Simulation summary

OSG (SiCOH) with one methyl group per Si atom (modeled as Si22C22O33H66), reaction Si-O + H2 → Si-H + H-O of one molecule with one Si-O bond, scissile bond of 1.63 Å chosen to give a low-energy transition structure, attacked Si center bearing 3 O and 1 C, departing O 2-fold coordinated by Si with a bond angle of 132° by r²SCAN+rVV10 (remark: this method missed its lab check on reaction energies; the glass is a bond-switching model) => reaction energy (from the free gas and the empty glass, negative if favourable) 1.26 eV
CHOH adsorbate on the Si/Ti-terminated Ti5Si3(0001) facet by optB88-vdW//rev-vdW-DF2 (remark: the same calculation in rev-vdW-DF2 missed its lab check; the program warned about an electronic state) => formation energy (against CH4(g), H2O(g) and H2(g)) 0.33 eV
wz-CoO(0001) with 5.7 bridging OH nm⁻², as a model of the native oxide on cobalt, reaction [C5H7O2]* + MoCl5 → Cl* + [C5H7O2]MoCl4* at a full inhibitor layer of acetylacetone (enol) (bound by Hacac + OH* → C5H7O2* + H2O; 2.8 per nm²), less one molecule per cell,, slab cell with a surface area of 1.40 nm² by HSE06-D3(BJ)//r²SCAN+rVV10 (remark: not checked against measurements; in the adsorbed product the ligand only bridges to the surface; its electronic state is in doubt; other bonds change too) => reaction energy (from the separated reactants to the adsorbed products) -2.77 eV
the gas-phase dissociative ionization e⁻ + W(NH2)2 → W(NH2)⁺ + NH2 + 2 e⁻ by r²SCAN-D4//ωB97X-D3(BJ) (remark: not checked against measurements; a ground state's spin is unsure) => thermochemical threshold energy at 0 K 10.68 eV
cubic Sc2O3 (Ia-3), B on Sc's site, on the 24d site with 6 O neighbours at a mean 2.12 Å by HSE06 hybrid DFT => distance from the B atom to its nearest neighbour, O (charge +4) 1.39 Å, displacement of the B atom from the lattice site (charge +4) 1.01 Å, distance from the B atom to its nearest neighbour, O (charge +2) 1.45 Å, displacement of the B atom from the lattice site (charge +2) 0.78 Å, distance from the B atom to its nearest neighbour, O (charge 0) 1.41 Å, displacement of the B atom from the lattice site (charge 0) 1.00 Å
the aqueous cleavage of the Si-N bond of Si(NH2)(OH)2-N(SiH3)2 (a cluster model of silicon nitride) by HF with H3O⁺, 3 further explicit waters, etchant at 1 mol/L, its parts already together, associative path by r²SCAN-D4/SMD//B3LYP-D4 (remark: this method missed its lab check) => Gibbs energy of the reactant complex relative to the separated reactants (25 °C) -19.1 kJ/mol, Gibbs energy of the first transition state relative to the separated reactants (Si-F forms and H transfer, 25 °C) -7.3 kJ/mol, Gibbs energy of the first intermediate relative to the separated reactants (adduct, 25 °C) -43.6 kJ/mol, Gibbs energy of the second transition state relative to the separated reactants (H transfer, 25 °C) -20.4 kJ/mol, Gibbs energy of the second intermediate relative to the separated reactants (adduct, 25 °C) -48.2 kJ/mol, Gibbs energy of the third transition state relative to the separated reactants (Si-N breaks, 25 °C) -36.0 kJ/mol
amorphous phase of In-Ga-Zn-O with 3:1:2 cation stoichiometry, O atom (bonded to 3 In and 1 Zn; 3.61 Å from the defect) at an O vacancy holding one H (charge +1; as H on metal; the missing O was bonded to 2 In and 2 Zn; nearest metals Zn at 1.9 Å, In at 2.1 Å, In at 2.9 Å, Zn at 3.1 Å and Ga at 3.1 Å) by LAK on r²SCAN geometries (remark: such values missed their lab check; a learned potential made the glass) => quadrupole coupling C_Q of ¹⁷O -1.89 MHz
the reaction Si2H6* → SiH3SiH2* + H* on Mo(110) precovered with 10.7 O per nm², 1.12 nm² cell by r²SCAN+rVV10//rev-vdW-DF2 (remark: the same calculation in rev-vdW-DF2 missed its lab check on clean surfaces' barriers; the layer rearranges into a higher form than its reference, and a lower one may exist; an adsorbate has partly split; an adsorbed state may be short-lived; it may split as it lands; the layer has a lower arrangement that the search missed; the barrier may be too low, as DFT didn't follow the whole path) => activation barrier from the adsorbed reactant 0.61 eV
amorphous HfO2 with 6.7 OH per nm², reaction Ru(tmm)(CO)3 → Ru(tmm)(CO)2* + CO (Ru(tmm)(CO)3 = tricarbonyl(trimethylenemethane)ruthenium) at a full inhibitor layer of bis(dimethylamino)dimethylsilane (bound by SiMe2(NMe2)2 + H* → SiC4H12N* + C2H7N; 1.7 per nm²), less one molecule per cell,, 1.19 nm² cell by rev-vdW-DF2//r²SCAN+rVV10 (remark: not checked against measurements; a spectator ligand has slipped on or left its metal; one patch of a glass that a learned potential made) => transition-state energy (relative to the separated reactants) 1.07 eV, activation barrier (from the adsorbed state) 1.82 eV, shift of the transition-state energy by the inhibitor (inhibited less uninhibited surface, each at its best site) 0.18 eV
baddeleyite (zirconia), As at the Zr position (AsZr), charge -2, spin 1/2, about C1 symmetry, nucleus: Zr with 7 O at 2.06 to 2.28 Å, 3.16 Å from the atom with the most spin by DD-PBE0 on HSE06 geometries (remark: this charge is never the stable one) => quadrupole coupling eQVzz/h of ⁹¹Zr -21.5 MHz, net spin on the atom (in its Voronoi cell) 0.014 electrons
scission of surface-bound CF2C(O)CC(CF3)O into surface-bound CF3C(O)CCO and CF2 on Ir(211) by harmonic transition-state theory on RPBE//rev-vdW-DF2 => log10 of the forward rate constant in s⁻¹ (200 °C) 8.6, log10 of the forward rate constant in s⁻¹ (300 °C) 9.5, log10 of the forward rate constant in s⁻¹ (400 °C) 10.2, log10 of the backward rate constant in s⁻¹ (300 °C, per site at unit coverages) 4.7
low quartz (silica), interstitial Pd (Pd_i) by HSE06 hybrid DFT (remark: a lower state may be missing; this method missed its lab check on levels) => zero phonon line (hole capture at charge 0) 4.34 eV, relaxation energy (hole capture at charge 0) 1.60 eV, mean phonon energy (hole capture at charge 0) 67 meV, classical barrier to nonradiative capture (hole capture at charge 0) 1.18 eV, emission peak if radiative (hole capture at charge 0) 2.74 eV, emission width at 300 K (hole capture at charge 0) 0.83 eV